Q: What does r²SCAN with a full core hole give for an O atom (neighbours Ga at 1.85 Å (which has 4 O), Ga at 1.88 Å (4 O), Ga at 2.00 Å (5 O)) in amorphous In-Ga-Zn-O (In:Ga:Zn = 2:3:1) (pristine structure from quench run 6, 1 eV line broadening, absolute energy scale set by the measured peak of ZnO) (remark: such values missed their lab check; a learned potential made the glass)?
A: The X-ray absorption onset E_onset at the O K edge (0.25 Mb criterion) is 532.59 eV, the centroid energy of the O K-edge absorption spectrum between 528 and 548 eV is 538.53 eV, the O K-edge NEXAFS peak position (1st of 2) is 535.1 eV and the E_peak (O K-edge XAS, 2nd of 2 peaks) is 538.0 eV.

Q: What does r²SCAN with a full core hole give for an O atom (neighbours Ga at 1.86 Å (which has 4 O), In at 2.24 Å (5 O), In at 2.26 Å (7 O), In at 2.32 Å (5 O)) in amorphous In-Ga-Zn-O (In:Ga:Zn = 3:2:1) (pristine structure from quench run 6, 1 eV line broadening, absolute energy scale set by the measured peak of ZnO) (remark: such values missed their lab check; a learned potential made the glass)?
A: The X-ray absorption onset E_onset at the O K edge (0.25 Mb criterion) is 531.66 eV, the centroid energy of the O K-edge absorption spectrum between 528 and 548 eV is 538.56 eV, the O K-edge NEXAFS peak position (1st of 3) is 533.2 eV, the E_peak (O K-edge XAS, 2nd of 3 peaks) is 537.1 eV and the O K-edge XANES peak position (peak 3 of 3) is 539.6 eV.